First-principles data

formula & case & theory & remark & Bader charge q of the hafnium atom [e] & total Bader charge of the ligands [e] & outward shift of the Hf atom [angstrom] & shortest bond length between the Hf atom and the surface [angstrom] & residual coordination number of the Hf atom to the surface \\
\hline
clean ($\bar{1}$11)-oriented slab of monoclinic HfO$_2$ & top Hf atom (originally bonded to 6 O) carrying 4 SCH3 (the surface has 4 H on its O atoms), cell area 1.31 nm² & r2SCAN+rVV10 & a state may be metastable & 2.41 & -2.39 & 2.23 & 2.01 & 2 \\